Computed values

formula & symmetry & system & method & ionisation energy [eV] \\
\hline
krauskopfite (BaSi$_2$O$_4$(OH)$_2$·2H$_2$O) & - & (010)-oriented surface, terminated by H (out of O$_2$H) over H, OH, O, H, SiOH, 2 O (out of O$_2$H) and BaO, from the bulk band edges & HSE & 7.67 \\
CuCdF4 & I4/mcm & (101) surface, ending in F over Cd, from the bulk band edges & r²SCAN & 7.01 \\